First-principles data

tetragonal Rb2SnTe5 (space group I4/mcm); GGA-PBE; theoretical bandgap energy 0.60 eV
Mg2SnCl6 (space group P-31m); DD-RSH-CAM with spin-orbit coupling; theoretical bandgap energy 5.26 eV
rhombohedral PbHg2Br3Cl3 (space group R3); HSE; theoretical bandgap energy 3.22 eV
Ba2GeI6 (space group P31m); DD-r²SCANH with spin-orbit coupling; theoretical bandgap energy 3.58 eV